Computed values

Al(acac)(CH3CH(CH2)CH3)2 on the mixed Al/Ni termination of NiAl(110), acac: acetylacetonate
functional: RPBE//rev-vdW-DF2
remark: the same calculation in rev-vdW-DF2 missed its lab check
binding energy to the surface (negative if bound): 1.40 eV
formation energy (reference phases: Al(s), CH4(g), H2O(g), H2(g)): 12.32 eV

TaF4 on Al-terminated Al3Ta(110)
functional: rev-vdW-DF2
remark: this method missed its lab check
binding energy to the surface (negative if bound): -3.09 eV
E_f [reference phases: Ta(s), HF(g), H2(g)]: -5.97 eV